| crystal | space group | case | theory | remark | result |
|---|---|---|---|---|---|
| near-interfacial H_i defect in an a-La2O3/a-SiO2 stack | - | distance to interface 1 = 5.5 Å, in a-La2O3, local coordination 1 La + 1 O at q = +2, 4 La at q = -1 | TASK | one site in one model; a metastable level in HSE06; the glass itself may hold the carrier; includes a wider rearrangement of the stack; the H stays a proton, with its electrons on the stack's own atoms; not converged with the cell's size; its depth differs with its charge; the same calculation in HSE06 missed its lab check | transition level above valence band of amorphous La2O3 (+1/0) 3.93 eV |
| polar orthorhombic (Pca21) Hf0.25Zr0.75O2 with Sr on 3.12% of the cation sites and compensating vacancies on 1.56% of the O sites | - | stress-free, one quasi-random Zr24Hf7SrO63 cell, uniform polarization reversal with the polar and spacer layers swapping roles | DFT (PBEsol) | the same calculation in r2SCAN+rVV10 missed its lab check; real films switch at far lower fields | intrinsic coercive field from the path's steepest slope (forward) 10.5 MV/cm; intrinsic coercive field from the path's steepest slope (backward) 8.9 MV/cm |
| 4H-SiC(000-1) with one F on each top C atom | - | etch step F(g) → F (on its neighbour Si), with the surface's C-Si parted (the first reaction of F• near the C-Si back bond of (*Si)3CF), surface unit cell of 0.98 nm² | HSE06-D3(BJ)//r2SCAN+rVV10 | not checked against measurements; on the hexagonally stacked one of this polytype's two terraces | adsorption energy before reaction (negative if bound) -0.03 eV |
| α-cristobalite SiO2(101) with 4.9 Q³ silanols/nm² | - | surface O atom (bonded to H and Si, and to Al of the adsorbate; level with the adsorbate-free surface's top heavy atom) beside intact adsorbed Al(OEt)3, adsorbate coverage of 0.61 per nm² | r2SCAN+rVV10 | - | bond length O-H 0.98 Å; bond length O-Si 1.68 Å; bond length O-Al (to the adsorbate) 1.92 Å |
| gas-phase dissociative electron attachment e⁻ + Zr(tBu)(OMe)3 → Zr(OMe)3⁻ + tBu | - | - | r2SCAN-D4//ωB97X-D3(BJ) | not checked against measurements | thermochemical threshold energy at 0 K 2.16 eV |
| bare α-Al2O3(1-102) | - | etch step *OH + *OH → *O + H2O(g) (H2O forming from OH and a neighbouring OH; once the site has reacted with 2 HCl), 1.22 nm² cell | r2SCAN+rVV10 | not checked against measurements; the initial surface may have a lower form | reaction energy (to the separated products) 4.06 eV; reaction energy (to the adsorbed products, before desorption) 1.48 eV |
| cubic BAs | F-43m | Mn migration by the interstitial mechanism, path: the lowest for long-range travel, charge +1 | r2SCAN meta-GGA | not checked against measurements | lowest principal value of the saddle's elastic dipole less the ground state's orientation average (positive if it expands the crystal) -3.3 eV; middle principal value of the saddle's elastic dipole less the ground state's orientation average (positive if it expands the crystal) 3.8 eV; highest principal value of the saddle's elastic dipole less the ground state's orientation average (positive if it expands the crystal) 14.6 eV |
| GaAs (gallium arsenide) | No. 216 | ordered alloy with bismuth at a site fraction x = 1/8 on the arsenic sublattice, charge-neutral Ga8As7Bi cell with F-43m symmetry, under [111] uniaxial tensile stress, remaining stresses zero | r2SCAN meta-GGA | - | shortest Ga-As distance (among the unstrained crystal's neighbours, at the highest stress) 2.47 Å; longest Ga-As distance (among the unstrained crystal's neighbours, at the highest stress) 2.97 Å; shortest Ga-Bi distance (among the unstrained crystal's neighbours, at the highest stress) 2.67 Å; longest Ga-Bi distance (among the unstrained crystal's neighbours, at the highest stress) 2.89 Å |
| Ru2Al3 | I4/mmm | - | PBEsol on rescaled r2SCAN geometries | not checked against measurements | bulk ballistic conductance per area at 300 K (along [110]) 0.518 ×10¹⁵ S/m² |
| polar orthorhombic (Pca21) HfO2 with Si on 6.25% of the cation sites and Sn on 6.25% of the cation sites | - | stress-free, one quasi-random Hf28Si2Sn2O64 cell, single domain, axis 1 the long one and 3 along the polarization as counted from fluorite | DFT-LDA | not checked against measurements; the polar phase is strongly distorted | elastic constant C44 80 GPa; elastic constant C55 35 GPa; elastic constant C66 92 GPa |
| Zr at the (10-13)[1-210] symmetric tilt grain boundary of hcp Ru | - | area per solute atom of 0.67 nm² | RPBE | the same calculation in r2SCAN missed its lab check | segregation energy from a substitutional site in bulk Ru (negative if bound) (most stable site) -0.91 eV |
| amorphous HfO2 film on a monolayer of WSe2 | - | O atom (bonded to 1 H at 0.99 Å and 3 Hf at 2.23 to 2.52 Å; bonded to the added H; 6.7 Å into the amorphous HfO2 from the interface) at interstitial H (charge +1; 6.7 Å into the amorphous HfO2 from the interface) in a stack | r2SCAN ΔSCF on HSE06+D3(BJ) geometries | atoms' shifts narrowly missed their lab check; one small model of the interface; includes a wider rearrangement of the stack | core-level O 1s binding-energy shift (relative to the same atom without the defect) 1.54 eV |
| HfO2 | Pca21 | Al on Hf's site next to Si on Hf's site, charge 0, spin 1/2, about C1 symmetry, nucleus: Hf with 7 O at 2.05 to 2.41 Å, 2.41 Å from the atom with the most spin | r2SCAN on HSE06 geometries | a lower, rearranged state exists; the electron may be partly the host's own; the isotropic part lacks core polarization | isotropic ¹⁷⁷Hf hyperfine coupling a -9.46 MHz; axial ¹⁷⁷Hf hyperfine coupling b (A∥ = a + 2b) -0.51 MHz |
| WOF4 adsorbed on the Si-terminated (112) surface of tetragonal WSi2 precovered with Si at 14.5 nm⁻² | - | 1.24 nm² surface supercell | RPBE//rev-vdW-DF2 | the same calculation in rev-vdW-DF2 missed its lab check on clean surfaces; an adsorbed state may be short-lived; the search may have missed a lower arrangement of the layer | adsorption energy (negative if bound) -0.05 eV; change in adsorption energy from the clean surface (positive if weaker) -0.03 eV |
| shorted Al0.86B0.14N thin-film capacitor (wurtzite structure, (0001) orientation) with MoN(0001) electrodes terminated by nitrogen | - | 8 cation planes thick, ordered alloy with zigzag chains of the rarer cation, NiAs-type MoN strained to fit the film, abrupt single-domain model, at the interface that the polarization points toward | r2SCAN+rVV10 | not checked against measurements; the electrode is strained by up to 6.4%; an electrode reconstructed | distance from the film's outermost cations to the electrode's first plane 1.73 Å; buckling of the electrode's first plane 0.11 Å; Bader charge of the nearer half of the electrode -8.44 e/nm²; mean Bader charge of the film's outermost N -2.22 e; greatest height of the film's N beyond its outermost cations 0.26 Å |
| amorphous phase of La2Si2O7 | - | reaction Si-O + CH3OH → Si-OCH3 + H-O of one molecule with one Si-O bond, at one 1.63 Å bond picked for a low transition state and for a low product, with the attacked Si bonded to 4 O, and the leaving O to 1 Si and 2 La at angles of 100° and 130° to the bond | r2SCAN on r2SCAN+rVV10 geometries | barely checked against measurements; a learned potential made the glass; other bonds change too; probably about 0.2 eV too low, to judge by coupled cluster on molecules; the search is unsure in glasses with a metal; the highest of 2 saddles; includes the molecule's move from another atom, where it may react more easily | activation barrier (from the molecule's lowest state beside the bond) 0.24 eV |